DFT results

1. Sc2TiZn3 in P4/mmm: PET-MAD-S 1.6 (machine-learned potential) bulk modulus K 81 GPa
2. In2PSb in Cm: DFT (PBEsol) bulk modulus K 53 GPa
3. Cs2SrMgBr6 in Fm-3m: DFT (PBEsol) bulk modulus K 23 GPa
4. W4S6TeSe in Pm: rev-vdW-DF2 bulk modulus K 54 GPa
5. tetragonal Pd4Pt5 in I4/mmm: r2SCAN meta-GGA bulk modulus K 234 GPa
6. tetragonal V2NbTa2C5 in I4/mmm: DFT (PBEsol) bulk modulus K 324 GPa
7. cubic Ta3Pd in Pm-3n: DFT (PBEsol) bulk modulus K 225 GPa
8. tetragonal MoNi8 in I4/mmm: MACE-MPA-0 (machine-learned potential) bulk modulus K 211 GPa
9. orthorhombic CsBeF3 in P212121: PET-MAD-S 1.6 (machine-learned potential) (remark: doubtful) bulk modulus K 21 GPa
10. cubic CuSnBi in F-43m: r2SCAN meta-GGA bulk modulus K 67 GPa
11. monoclinic ScAg3As2O8 in C2/m: DFT (PBEsol) bulk modulus K 103 GPa
12. rhombohedral V2Mn3CoSi2 in R3m: DFT (PBEsol) bulk modulus K 270 GPa
13. Ta5Pd in Cmmm: MACE-MPA-0 (machine-learned potential) bulk modulus K 209 GPa
14. tetragonal Fe2HfF8 in I-42m: PET-OMat-S (machine-learned potential) bulk modulus K 106 GPa
15. tetragonal RhPt2Zn3 in P4/mmm: DFT (PBEsol) bulk modulus K 204 GPa
16. Sc4AlAs3Se3 in Pmm2: PET-OMat-S (machine-learned potential) bulk modulus K 30 GPa